First-principles data

compound; symmetry; method; result
Co3Sn2; R-3m; DFT-r2SCAN; "absolute value of the spin moment μ_S at the Co site (SOC included) 1.58 μB; total spin moment M_spin with spin–orbit coupling (SOC) 4.48 μB per formula unit"
Rb3PbNp2O9; P-3m1; r2SCAN+U; absolute value of the spin moment μ_S at the Np site (SOC included) 1.17 μB
K4Np3ScSe8; R-3m; r2SCAN+rVV10; "absolute value of the spin moment μ_S at the Np site (SOC included) 3.59 μB; total spin moment M_spin with spin–orbit coupling (SOC) 11.63 μB per formula unit"
Fr2NaYbI6; Fm-3m; r2SCAN+rVV10; absolute value of the spin moment μ_S at the Yb site (SOC included) 0.58 μB
HgMoCl5; P-1; r2SCAN+U+rVV10; absolute value of the spin moment μ_S at the Mo site (SOC included) 2.09 μB
Ti6CrSb2; P-62m; DFT-r2SCAN; absolute value of the spin moment μ_S at the Cr site (SOC included) 1.81 μB
Au2Mn; I4/mmm; DFT-r2SCAN; "absolute value of the spin moment μ_S at the Mn site (SOC included) 4.13 μB; total spin moment M_spin with spin–orbit coupling (SOC) 4.17 μB per formula unit"
Mn3SnO8; R-3m; r2SCAN+U; absolute value of the spin moment μ_S at the Mn site (SOC included) 2.69 μB